DFT results

Formula & Space group & measured & Theory & Result \\
\hline
NiTiF6 & Fm-3m & - & r2SCAN+U shifted to the HSE06 gap & refractive index in the long-wavelength limit 1.55; high-frequency relative permittivity 2.42; RI at 589 nm 1.58; Abbe value 34; photon energy at which the direct absorption coefficient reaches 1 μm⁻¹ 5.19 eV; calculated E$_{onset}$ − E$_{g}$ 0.00 eV \\
Cs6Bi4O9 & P-1 & - & r2SCAN shifted to the HSE06 gap & refractive index in the long-wavelength limit 1.93; high-frequency relative permittivity 3.71; RI at 589 nm 1.99; optical anisotropy Δn in the long-wavelength limit 0.056; birefringence (λ = 589 nm) 0.067; Abbe value 18 \\
CrScO$_{3}$ & P2$_{1}$3 & - & r2SCAN+U shifted to the HSE06 gap & refractive index in the long-wavelength limit 2.10; high-frequency relative permittivity 4.42; RI at 589 nm 2.15; Abbe value 31; photon energy at which the direct absorption coefficient reaches 1 μm⁻¹ 4.50 eV; calculated E$_{onset}$ − E$_{g}$ 0.02 eV \\
GaZn$_{2}$NaO$_{4}$ & I$\bar{4}$2m & - & r2SCAN shifted to the HSE06 gap & refractive index in the long-wavelength limit 1.81; high-frequency relative permittivity 3.28; RI at 589 nm 1.86; optical anisotropy Δn in the long-wavelength limit 0.005; birefringence (λ = 589 nm) 0.002; Abbe value 21 \\
RbAl(SO4)2 & P-3m1 & - & r2SCAN shifted to the HSE06 gap & refractive index in the long-wavelength limit 1.53; high-frequency relative permittivity 2.33; RI at 589 nm 1.53; optical anisotropy Δn in the long-wavelength limit 0.008; birefringence (λ = 589 nm) 0.009; Abbe value 91 \\
WScRa$_{2}$O$_{6}$ & R$\bar{3}$m & - & r2SCAN+U shifted to the HSE06 gap & refractive index in the long-wavelength limit 2.43; high-frequency relative permittivity 5.89; RI at 589 nm 2.08; optical anisotropy Δn in the long-wavelength limit 0.112; birefringence (λ = 589 nm) 0.171; photon energy at which the direct absorption coefficient reaches 1 μm⁻¹ 1.19 eV \\
ZrK$_{2}$Br$_{2}$Cl$_{4}$ & C2/m & - & r2SCAN+rVV10 shifted to the HSE06 gap & refractive index in the long-wavelength limit 1.82; high-frequency relative permittivity 3.30; RI at 589 nm 1.87; optical anisotropy Δn in the long-wavelength limit 0.052; birefringence (λ = 589 nm) 0.065; Abbe value 23 \\
MoHg$_{2}$TlF$_{6}$ & Immm & - & r2SCAN+U shifted to the HSE06 gap & refractive index in the long-wavelength limit 2.00; high-frequency relative permittivity 4.01; RI at 589 nm 1.97; optical anisotropy Δn in the long-wavelength limit 0.257; birefringence (λ = 589 nm) 0.106; photon energy at which the direct absorption coefficient reaches 1 μm⁻¹ 1.74 eV \\
Al$_{4}$Fe$_{2}$Si$_{5}$O$_{18}$ & Cccm & refractive index 1.57 (sekaninaite, orthorhombic, at 589 nm) & r2SCAN+U shifted to the HSE06 gap & refractive index in the long-wavelength limit 1.55; high-frequency relative permittivity 2.40; RI at 589 nm 1.56; optical anisotropy Δn in the long-wavelength limit 0.018; birefringence (λ = 589 nm) 0.019; Abbe value 65 \\
NpInAgS$_{4}$ & Imma & - & r2SCAN shifted to the HSE06 gap & refractive index in the long-wavelength limit 2.54; high-frequency relative permittivity 6.44; RI at 589 nm 2.78; optical anisotropy Δn in the long-wavelength limit 0.117; birefringence (λ = 589 nm) 0.187; photon energy at which the direct absorption coefficient reaches 1 μm⁻¹ 2.26 eV \\
NaMgSO$_{4}$F & C2/c & - & r2SCAN shifted to the HSE06 gap & refractive index in the long-wavelength limit 1.53; high-frequency relative permittivity 2.34; RI at 589 nm 1.54; optical anisotropy Δn in the long-wavelength limit 0.008; birefringence (λ = 589 nm) 0.008; Abbe value 92 \\
UK$_{2}$OSe$_{3}$ & Immm & - & r2SCAN shifted to the HSE06 gap with spin–orbit coupling & refractive index in the long-wavelength limit 2.66; high-frequency relative permittivity 7.10; RI at 589 nm 2.74; optical anisotropy Δn in the long-wavelength limit 0.758; birefringence (λ = 589 nm) 0.683; photon energy at which the direct absorption coefficient reaches 1 μm⁻¹ 0.99 eV \\
Ta$_{2}$Ca$_{2}$O$_{7}$ & Cmc2$_{1}$ & - & r2SCAN shifted to the HSE06 gap & refractive index in the long-wavelength limit 2.00; high-frequency relative permittivity 3.99; RI at 589 nm 2.04; optical anisotropy Δn in the long-wavelength limit 0.026; birefringence (λ = 589 nm) 0.028; Abbe value 33 \\
GaInZnTeS$_{3}$ & P1 & - & r2SCAN+rVV10 shifted to the HSE06 gap & refractive index in the long-wavelength limit 2.51; high-frequency relative permittivity 6.28; RI at 589 nm 2.70; optical anisotropy Δn in the long-wavelength limit 0.052; birefringence (λ = 589 nm) 0.066; photon energy at which the direct absorption coefficient reaches 1 μm⁻¹ 2.61 eV \\
NpKF$_{8}$ & P4/nmm & - & r2SCAN shifted to the HSE06 gap & refractive index in the long-wavelength limit 1.87; high-frequency relative permittivity 3.49; RI at 589 nm 1.98; optical anisotropy Δn in the long-wavelength limit 0.020; birefringence (λ = 589 nm) 0.010; Abbe value 9.4 \\
RbPu(SO4)2 & P2/c & - & r2SCAN shifted to the HSE06 gap & refractive index in the long-wavelength limit 1.60; high-frequency relative permittivity 2.54; RI at 589 nm 1.61; optical anisotropy Δn in the long-wavelength limit 0.033; birefringence (λ = 589 nm) 0.036; Abbe value 74 \\
CaBi3O4Br3 & I4mm & - & r2SCAN+rVV10 shifted to the HSE06 gap & refractive index in the long-wavelength limit 2.36; high-frequency relative permittivity 5.56; RI at 589 nm 2.49; optical anisotropy Δn in the long-wavelength limit 0.114; birefringence (λ = 589 nm) 0.125; photon energy at which the direct absorption coefficient reaches 1 μm⁻¹ 2.20 eV \\
RbTcBr5 & C2/c & - & r2SCAN+rVV10 shifted to the HSE06 gap & refractive index in the long-wavelength limit 2.23; high-frequency relative permittivity 4.99; RI at 589 nm 2.73; optical anisotropy Δn in the long-wavelength limit 0.162; birefringence (λ = 589 nm) 0.415; photon energy at which the direct absorption coefficient reaches 1 μm⁻¹ 1.77 eV \\
PdCo$_{2}$KBr$_{8}$ & P$\bar{1}$ & - & r2SCAN+U+rVV10 shifted to the HSE06 gap & refractive index in the long-wavelength limit 2.39; high-frequency relative permittivity 5.69; RI at 589 nm 2.43; optical anisotropy Δn in the long-wavelength limit 0.156; birefringence (λ = 589 nm) 0.381; photon energy at which the direct absorption coefficient reaches 1 μm⁻¹ 1.19 eV \\
Na$_{3}$Sc$_{2}$B$_{3}$O$_{9}$ & R$\bar{3}$c & - & r2SCAN shifted to the HSE06 gap & refractive index in the long-wavelength limit 1.63; high-frequency relative permittivity 2.66; RI at 589 nm 1.65; optical anisotropy Δn in the long-wavelength limit 0.028; birefringence (λ = 589 nm) 0.030; Abbe value 46 \\
CuNa$_{3}$Se$_{2}$ & R$\bar{3}$c & - & r2SCAN+rVV10 shifted to the HSE06 gap & refractive index in the long-wavelength limit 2.03; high-frequency relative permittivity 4.11; RI at 589 nm 2.13; optical anisotropy Δn in the long-wavelength limit 0.232; birefringence (λ = 589 nm) 0.266; Abbe value 14 \\
Rb4PbU3O12 & Im-3m & - & r2SCAN shifted to the HSE06 gap with spin–orbit coupling & refractive index in the long-wavelength limit 2.06; high-frequency relative permittivity 4.23; RI at 589 nm 2.13; Abbe value 20; photon energy at which the direct absorption coefficient reaches 1 μm⁻¹ 3.55 eV; calculated E$_{onset}$ − E$_{g}$ 0.33 eV \\
CoCaCl$_{4}$ & Cmcm & - & r2SCAN+U+rVV10 shifted to the HSE06 gap & refractive index in the long-wavelength limit 1.71; high-frequency relative permittivity 2.93; RI at 589 nm 1.74; optical anisotropy Δn in the long-wavelength limit 0.034; birefringence (λ = 589 nm) 0.037; Abbe value 40 \\
WZn$_{2}$SrN$_{4}$ & I$\bar{4}$2m & - & r2SCAN shifted to the HSE06 gap & refractive index in the long-wavelength limit 2.49; high-frequency relative permittivity 6.20; RI at 589 nm 2.62; optical anisotropy Δn in the long-wavelength limit 0.012; birefringence (λ = 589 nm) 0.044; Abbe value 14 \\